## Be4Sr4Si19 (I-43m, cubic)
r2SCAN results
bulk elastic modulus: 79 GPa

## Bi3AgLi8 (P6_3/mcm, hexagonal)
r2SCAN+rVV10 results
formation energy from the elements: -0.53 eV per atom